Simulation summary

A C atom (in C4H9O; bonded to O and 3 C) of reacted tBuOH (split into C4H9O (on Zr) and H (on O)) on clean monoclinic ZrO2(-111) slab (adsorbed at an areal density of 0.75/nm²) was studied in PBEsol ΔSCF on r2SCAN+rVV10 geometries (remark: its lab check passed, but had no case like this; other products may be lower), where its C 1s core-level binding energy (CLBE, from the surface's pre-adsorption vacuum level, aligned to one measured peak) equals 291.43 eV. A Ga atom (with a share of the trapped electrons; neighbours O at 1.89, 1.90 and 1.94 Å; nearest metal Ga at 2.49 Å; 1.51 Å from the defect) at an O vacancy (charge 0; the missing O was bonded to 3 Ga; nearest metals Ga at 1.5 Å, Ga at 1.5 Å, Ga at 2.4 Å, Ga at 2.9 Å and Ga at 3.3 Å) in non-crystalline Ga-Zn oxide of metal composition Ga:Zn = 5:1 was studied in r²SCAN (remark: such values missed their lab check; a learned potential made the glass), where its nuclear quadrupole coupling constant C_Q of ⁷¹Ga equals -20.0 MHz and its asymmetry parameter of the nuclear quadrupole interaction equals 0.25. CH2N(CH2)CH2CH2N(a) → CH2N(CH)CH2CH2N(a) + H(a) on CoSi2(110)-Co/Si was studied in rev-vdW-DF2 (remark: this method missed its lab check), where its activation energy (E_a) relative to the adsorbed reactant state equals 0.68 eV. Within ωB97X-D3(BJ), gaseous Mo(OH)3F3 is found to have an electric dipole moment of 2.48 D. gaseous CoFCl2 (name: dichlorofluorocobalt) was studied in binary-encounter-Bethe (BEB) theory on G0W0 levels//ωB97X-D3(BJ) (remark: not checked against measurements), where its total electron ionization cross section at 15 eV equals 0.860 Å², its total electron ionization cross section at 20 eV equals 3.06 Å², its total electron ionization cross section at 30 eV equals 6.27 Å², its total electron ionization cross section at 50 eV equals 9.28 Å², its total electron ionization cross section at 70 eV equals 10.2 Å² and its total electron ionization cross section at 100 eV equals 10.3 Å². the reaction SiCl2N(CH3)2* → SiClN(CH3)2* + Cl* on Sc/Si-terminated ScSi(010) (axes c < a < b) was studied in r2SCAN+rVV10//rev-vdW-DF2 (remark: not checked against measurements), where its reaction energy relative to isolated adsorbed species, without coadsorbate interactions equals -0.61 eV. the splitting of surface-bound SiH4 into adsorbed SiH3 and one hydrogen adatom on the silicon-terminated (10-12) face of NbSi2 precovered with 6.5 bromine atoms per square nanometer (1.53 nm² surface supercell) was studied in RPBE//rev-vdW-DF2 (remark: not checked against measurements; the surface itself rearranges), where its reaction energy relative to isolated adsorbed species, without coadsorbate interactions equals 0.34 eV. Within DD-r2SCAN + one-dimensional multiphonon theory with HSE06 coupling, the Al_{Ti} defect in anatase (TiO2) (overall spin moment 2 μB when the defect charge is +1, 1 μB when it is 0) (remark: the same atoms are lower as another defect; from an extrapolated curve; other routes probably dominate; such values missed their lab check badly, and real capture can be far faster) is found to have a direct non-radiative multiphonon capture cross-section for electrons at room temperature, defect initially in charge state +1 of 1.2e-21 cm². The reaction Ga-O-H* + SiCl4 → Ga-O-SiCl3* + HCl (next cycle's ligand exchange; following O-H* + GaMe3 → O-GaMe2* + CH4 and then O-GaMe2* + H2O → O-GaMe(OH)* + CH4 and then O-GaMe(OH)* + H2O → O-Ga(OH)2* + CH4; the grafted Ga is bonded to one O and one OH of the surface) on hydroxylated α-cristobalite SiO2(101) (single silanols, 4.9 OH/nm²) (1.63 nm² surface cell) was studied in r2SCAN+rVV10 (remark: the starting surface has a lower form), where its ZPE(adsorbed pre-reaction complex) − ZPE(separated reactants) equals 0.01 eV and its ΔE_ZPE of reaction, separated products minus separated reactants equals -0.10 eV. a single H substituting for one O in amorphous Sn–Zn oxide of composition Sn:Zn = 1:2 (E_F = E_C, with ½O2 and ½H2 as reference states) was studied in HSE06 (relaxed in HSE06) (remark: a learned potential made the glass; not checked against measurements), where its σ of the defect formation energy E^f over all sampled sites for q = +1 equals 0.28 eV. Within TASK, Mg substituting for Ga near the a-HfO2/a-InGa3Zn2O8 interface (interface 2, depth 0.5 Å into a-InGa3Zn2O8, 4 oxygen neighbors) (remark: one site in one model; shallow levels aren't counted) is found to have a thermodynamically stable charge state with E_F at the valence band maximum of amorphous InGa3Zn2O8 of 1 e and a q(E_F = E_CBM), a-InGa3Zn2O8 of -1 e. ZrSSe stacked AbC AcB on a SnSe2 layer, its Se side down and S side up (Se-Zr-S) (registry given bottom first, anions in caps, strained to a shared lattice constant a) was studied in rev-vdW-DF2 (remark: not checked against measurements), where its VBM energy with the top-side vacuum level set to zero equals -5.883 eV and its E_C − E_vac,top equals -5.336 eV. Within PBEsol on HSE06 geometries, the Ca_{Al} defect in alpha-Al2O3 (charge +2, spin 3/2, about C3 symmetry, nucleus: Al with 6 O at 1.85 to 1.97 Å, 1.88 Å from the atom with the most spin, mean of 3 alike) (remark: the ground state is unsure; the isotropic part lacks core polarization) is found to have a ²⁷Al isotropic hyperfine coupling constant of -3.17 MHz and an axial part b of the aluminum-27 hyperfine interaction (A∥ = A_iso + 2b) of 0.21 MHz. acid hydrolysis of the Si-O bond in the Si(OH)3-OSi(CH3)3 cluster model of a silylated oxide or low-k film by H3O⁺ in aqueous solution (plus 3 explicit H2O, etchant conc. 1 M, proceeding associatively) was studied in ωB97M-V/C-PCM//B3LYP-D4 (remark: this method missed its lab check; probably too high, as the hydronium must stay beside the bond), where its G(reactant complex) − G(separated reactants) at 25 °C equals 35.5 kJ/mol, its Gibbs free energy of the intermediate (adduct) relative to the separated reactants at 25 °C equals 85.1 kJ/mol, its ΔG‡ of the second TS (Si–O scission with H transfer, 25 °C) measured from the separated reactants equals 89.6 kJ/mol and its ΔG_PC relative to isolated reactants (T = 25 °C) equals 51.7 kJ/mol. the transition state of the gas-phase abstraction Al(CH3CH(CH3)O)(CH3)2 + CF3 → Al(CH3CH(CH3)O)(CH2)(CH3) + CHF3 (doublet PES) was studied in ωB97X-D3(BJ), where its d(C–H) of the breaking bond equals 1.29 Å, its Mayer bond order (MBO) of the C–H bond being broken equals 0.61, its length of the forming C–H bond equals 1.42 Å and its Mayer bond index for the forming C-H bond equals 0.42. the gas-phase protolysis Pt(CH3O)F5 + CH3OH → Pt(CH3O)2F4 + HF was studied in transition-state theory with Eckart tunneling on ωB97M-V//ωB97X-D3(BJ) (remark: this method missed its lab check on rates; a species has a lower, rearranged form; one step's saddle wasn't found in DFT; overstated, as the saddle lies below the reactants; strong spin-orbit coupling is left out), where its decadic logarithm of the fraction of reactive collisions in the infinite-pressure limit at 100 °C equals -2.9, its decadic logarithm of the fraction of reactive collisions in the infinite-pressure limit at 200 °C equals -3.3, its decadic logarithm of the fraction of reactive collisions in the infinite-pressure limit at 300 °C equals -3.5 and its decadic logarithm of the fraction of reactive collisions in the infinite-pressure limit at 400 °C equals -3.6. Within r²SCAN, an O atom (bonded to 2 Ga and 1 Zn; to 2 Ga and 2 Zn without the defect; 1.65 Å from the defect) at an O vacancy (charge +2; the missing O was bonded to 2 Ga and 1 Zn; nearest metals Ga at 1.9 Å, Zn at 2.6 Å, Ga at 2.6 Å, Ga at 3.3 Å and Zn at 3.4 Å) in amorphous mixed oxide of indium, gallium and zinc in the atomic proportions 1:3:2 (remark: not checked against measurements; a learned potential made the glass; without the cell's charged background, about 0.2 eV higher per unit of positive charge; with the core hole its sign may differ) is found to have an initial-state O 1s binding energy relative to the average for oxygen in the defect-free film of 0.58 eV and a defect-induced initial-state shift in the O 1s binding energy of the same atom of -0.05 eV. Within ωB97M-V/C-PCM//B3LYP-D4 with no outer waters, the aqueous equilibrium [VO(C6H5O2)(OH)(H2O)2]⁺ + C6H6O2 ⇌ [VO(C6H5O2)2(H2O)2]⁺ + H2O (ligand, in any protonation state: catecholate) (remark: not checked against measurements, and ωB97M-V/SMD's mean absolute error on binding constants is 9.3 log units) is found to have a log_10 K (25 °C) of 0.0. Within r2SCAN+rVV10, a C atom (bonded to 3 H and Al) of intact adsorbed AlMeCl2 on bare TiN(100) (coverage 0.86 per nm²) is found to have a shortest C–H bond length of 1.09 Å, a longest C-H bond distance of 1.10 Å, a bonded C–Al distance of 1.95 Å and a vertical distance above the highest heavy atom of the adsorbate-free surface of 3.0 Å. non-polar orthorhombic (Pbcn) HfO2 with La on 12.5% of the cation sites and compensating vacancies on 3.12% of the O sites, with the dopants filling adjacent cation planes in turn, normal to the polar phase's c axis (σ = 0, Hf28La4O62 supercell) was studied in r2SCAN+rVV10, where its mean Bader net atomic charge on lanthanum equals 2.15 e, its mean Bader net atomic charge on hafnium equals 2.72 e and its mean Bader net atomic charge on oxygen equals -1.37 e. the product complex (PC) for the ligand exchange ReCl5(g) + BH3(g) → ReHCl4(g) + BH2Cl(g) (spin triplet) was studied in ωB97X-D3(BJ), where its MBO(Cl–B) for the additional bond between reactants 1 and 2 equals 0.87, its Hirshfeld fragment charge (first reactant) equals 0.00 e and its summed atomic spin populations Σρ_spin of the reactant 1 fragment equals 1.99. Within r²SCAN, an extra Y atom in amorphous AlN (charge +1, Fermi level at mid-gap, mean over cells' lowest sites) (remark: not checked against measurements; a learned potential made the glass) is found to have a dissolution energy relative to bulk Y of -0.41 eV and a solution energy relative to an isolated Y atom of -4.52 eV. the elementary step H2(ads) + Cl(ads) → HCl(ads) + H(ads) on Co/Si-terminated CoSi(100) at a precoverage of 8.5 Cl nm⁻² (1.17 nm² surface supercell) was studied in harmonic transition-state theory on optB88-vdW//rev-vdW-DF2 (remark: the same calculation in rev-vdW-DF2 missed its lab check on clean surfaces' barriers; the surface itself rearranges; the barrier may be too high, as the path starts above the reactants' lowest state), where its base-10 logarithm of the per-site reverse rate constant in s⁻¹ at 300 °C and unit coverages equals 0.2. Within r2SCAN ΔSCF, a nearest-neighbor F_{O}–Zr_{Hf} pair in monoclinic HfO2 (charge -1, on the O site with 3 Hf at 2.04 to 2.14 Å, atom: F with 2 Hf at 2.15 to 2.24 Å, 1 Zr at 2.26 Å and 6 O at 2.46 to 2.78 Å, part of the defect) (remark: such values missed their lab check, which had only other elements) is found to have a F 1s BE shift referenced to the fluorine-on-oxygen defect with charge +1 of -0.76 eV, a F 1s initial-state CLS vs. F_O (q = +1) of -0.65 eV and a final-state component of the F 1s CLS (vs. F_O with q = +1) of -0.11 eV. Within RPBE//r2SCAN+rVV10, the etch step Cl(g) → Cl (on its neighbour Si), with the surface's C-Si (the named bond) parted (the first reaction of Cl• near the C-Si dimer bond of (*Si)2(*SiCl)CCl; C in place of the reacting Si atom) on (2×1) Si(100) with Cl on every dimer atom, one each (surface unit cell of 1.18 nm²) (remark: r2SCAN+rVV10 missed its lab check on barriers; another bond may react more easily; its electronic state is in doubt; semilocal DFT tends to lower or remove radicals' barriers; the etchant has already bound at the start; the saddle covers only part of the step; the saddle may be that of another motion) is found to have an E_a,rev of 1.46 eV. Zr on In's site next to interstitial O in bixbyite In2O3 (Ia-3) (charge 0, spin 1/2, on the In site with 6 O at a mean 2.19 Å, about C1 symmetry, nucleus: In with 6 O at 2.09 to 2.22 Å, 3.8 Å from the atom with the most spin) was studied in r2SCAN on HSE06 geometries (remark: this charge is never the stable one), where its ¹¹⁵In nuclear quadrupole coupling constant equals 139 MHz and its atomic spin population (Voronoi partitioning) equals 0.001 electrons. The reaction OH* + EtOH → OEt* + H2O (surface group's replacement) on hydroxylated (110) face of rutile SnO2 with 4.7 terminal OH and 4.7 bridging OH per nm² (surface cell area 1.29 nm²) was studied in ωB97M-V//r2SCAN+rVV10 (remark: not checked against measurements; sensitive to the slab's thickness), where its E_ads before reaction (negative = bound) equals -0.68 eV, its E(separated products) − E(separated reactants) equals 0.03 eV, its E(separated products, best site found) − E(separated reactants) equals -0.08 eV, its energy of reaction from isolated reactants to adsorbed products, before any product desorbs equals -0.52 eV and its energy required to desorb the gaseous product equals 0.55 eV. Within r2SCAN+rVV10//rev-vdW-DF2, N2H4* dissociation into NH2NH* + H* on the Mo(110) surface at an acac coverage of 2.3 nm⁻² (1.75 nm² cell, acac: acetylacetonate) (remark: not checked against measurements; the layer has a lower arrangement that the search missed) is found to have a reaction energy relative to isolated adsorbed species, without coadsorbate interactions of -1.07 eV. Within RPBE on r2SCAN geometries, the Si_{Pt} defect in PtAl2 (Fm-3m) (chemical-potential range limited by precipitation of the pure elements or by vacancies forming spontaneously, without other compounds as competing phases) (remark: not checked against measurements) is found to have a Si impurity formation energy in the Pt-rich limit, referenced to bulk Si of 1.98 eV and a Si impurity formation energy in the Al-rich limit, referenced to bulk Si of -0.66 eV. The Zr_{Al} defect in OsAl (Pm-3m) was studied in PBEsol on r2SCAN geometries (remark: not checked against measurements), where its solution energy of Zr relative to bulk Zr and bulk Al equals -0.12 eV. A nearest-neighbor O_{N}–Zn_{Al} pair in wurtzite AlN (P6_3mc) (charge +1, spin 1/2, about Cs symmetry, nucleus: Zn with 3 N at 1.92 to 2.13 Å and 1 O at 2.15 Å, part of the defect, 2.13 Å from the atom with the most spin) was studied in HSE06 (remark: the isotropic part lacks core polarization), where its ⁶⁷Zn principal hyperfine coupling constant (smallest in magnitude) equals -60.1 MHz, its intermediate-magnitude principal value of the ⁶⁷Zn hyperfine tensor equals -82.7 MHz and its ⁶⁷Zn HFC tensor eigenvalue of greatest magnitude equals -93.7 MHz. Within r²SCAN, a free-standing 1.62 nm diameter [110] nanowire of TaAs (I4_1md) (58-atom Ta29As29 repeat unit, axial transport at 300 K, atomic-sphere projection) (remark: partly reconstructed from the ideal cut; a lower structure may have been missed) is found to have a ballistic conductance fraction at undercoordinated sites of 59.0 %.